When Pd$_{5}$Cu$_{4}$ (#139) is calculated with PET-MAD-S 1.6 (machine-learned potential), the bulk modulus is 156 GPa. When Ta$_{6}$VCrMn$_{8}$ (#139) is calculated with PET-OMat-S (machine-learned potential), the bulk modulus is 204 GPa.